According to r²SCAN, Ti3Nb3Sn2 (space group No. 155) has a N_3d(E_F) of Ti in states/(eV·Ti atom) of 1.46, a N_4d(E_F) of Nb in states/(eV·Nb atom) of 1.42, a N_5s(E_F) of Sn in states/(eV·Sn atom) of 0.023 and a N_5p(E_F) of Sn in states/(eV·Sn atom) of 0.27.
At the r²SCAN level, PtAuSb4 (space group No. 14) shows a N_5d(E_F) of Pt in states/(eV·Pt atom) of 0.29, a N_5d(E_F) of Au in states/(eV·Au atom) of 0.20, a N_5s(E_F) of Sb in states/(eV·Sb atom) of 0.082 and a N_5p(E_F) of Sb in states/(eV·Sb atom) of 0.39.